Computed values

## amorphous In₂O₃ network, reaction In-O + H2 → In-H + H-O of one molecule with one In-O bond, at one 2.11 Å bond picked as typical, with the attacked In bonded to 5 O, and the leaving O to 4 In at angles of 99°, 117° and 126° to the bond, with the molecule beside it, before it reacts
r2SCAN+rVV10 results
remark: a learned potential made the glass; other bonds change too
distance from the attacked In to the leaving O: 2.17 Å
distance from the attacked In to the molecule's attacking H: 2.20 Å
distance from the molecule's attacking H to the transferred H: 0.78 Å
distance from the leaving O to the transferred H: 2.03 Å